Simulation summary

gaseous BMe3(NHMe2), name: (dimethylamine)trimethylboron / ωB97M-V without VV10//ωB97X-D3(BJ) (remark: not checked against measurements) / electronic contribution to the mean static polarizability 13.5 Å3
gaseous PtMe3(NH2), name: amidotrimethylplatinum / ωB97M-V without VV10//ωB97X-D3(BJ) (remark: not checked against measurements) / electronic contribution to the mean static polarizability 14.0 Å3
gaseous ScCp2(SH), name: bis(cyclopentadienyl)(sulfanyl)scandium / ωB97M-V without VV10//ωB97X-D3(BJ) (remark: not checked against measurements) / electronic contribution to the mean static polarizability 23.2 Å3
gaseous Te(NHMe)(NEtMe), name: (ethylmethylamido)(methylamido)tellurium / ωB97M-V without VV10//ωB97X-D3(BJ) (remark: not checked against measurements) / electronic contribution to the mean static polarizability 16.1 Å3
gaseous Co(acac)(CO), name: (acetylacetonato)(carbonyl)cobalt / ωB97M-V without VV10//ωB97X-D3(BJ) (remark: not checked against measurements) / electronic contribution to the mean static polarizability 17.1 Å3